First-principles data

alpha-Al2O3 (R-3c), Hf on Al's site next to N on O's site, in its lowest form at each charge by HSE06 (remark: the supercell may bias an open shell's anisotropy; not checked against measurements) => ε(+1/0) − E$_{VBM}$ at ΔV/V = -1.5% (hydrostatic) 2.149 eV, ε(+1/0) − E$_{VBM}$ at ΔV/V = +1.5% (hydrostatic) 2.148 eV, (+1/0) charge transition level above the VBM at -2% biaxial strain in the (001) plane 2.113 eV, (+1/0) charge transition level above the VBM at +2% biaxial strain in the (001) plane 1.990 eV, (+1/0) charge transition level above the VBM at -1% strain under uniaxial stress along [100], most favorable defect orientation 2.141 eV, (+1/0) charge transition level above the VBM at +1% strain under uniaxial stress along [100], most favorable defect orientation 2.133 eV
zincblende ZnSe (F$\bar{4}$3m, no. 216), titanium on the zinc site, most favourable atomic arrangement for each defect charge by HSE06 (remark: not checked against measurements) => ε(+2/+1) − E$_{VBM}$ at ΔV/V = -1.5% (hydrostatic) 0.293 eV, ε(+2/+1) − E$_{VBM}$ at ΔV/V = +1.5% (hydrostatic) 0.355 eV, charge transition level ε(+2/+1) relative to the VBM at -2% biaxial strain in the (001) plane, most favorable defect orientation 0.210 eV, charge transition level ε(+2/+1) relative to the VBM at +2% biaxial strain in the (001) plane, most favorable defect orientation 0.250 eV, (+2/+1) charge transition level above the VBM at -1% strain under uniaxial stress along [110], most favorable defect orientation 0.265 eV, (+2/+1) charge transition level above the VBM at +1% strain under uniaxial stress along [110], most favorable defect orientation 0.304 eV